Computed values

Q: What does PBE give for PrCo6GaSi5 (#183)?
A: The enthalpy of formation is -0.4 eV/atom.

Q: What does LDA give for TaWC (#156) (using the TaNbC cell parameters)?
A: The DOS near E_F (about ±0.2 eV) is 0.360 states/eV per atom and the mean Fermi speed is 6.450 10⁵ m/s.

Task: estimate the MACE-MPA-0 (machine-learned potential) result for VNbO4 (#65) (uniaxial strain ε = -1.2% along [100]).
Answer: volume per atom 12 A^3/atom

Task: estimate the GFN1-xTB (tight binding) result for Ti3V2CN4 (R3m) (at 9 GPa).
Answer: volume per atom 8 A^3/atom

Task: estimate the PBE+U result for SrTlVO4 (#19).
Answer: highest spin magnetic moment among all atomic sites 0.000 μB

Task: estimate the PBEsol result for a sheet of HfVSe2Te2 (uniaxially strained by -1% along a shortest lattice vector).
Answer: calculated VBM–CBM gap 0.0 eV

Q: What does PBE give for Ge5SiN8 (Pm)?
A: The calculated VBM–CBM gap is 2.2 eV.

Q: What does MACE-MPA-0 (machine-learned potential) give for B4Al2N5P (#156)?
A: The minimum optical phonon frequency ω_min at the Γ point (imaginary modes negative) is 58.05 cm-1.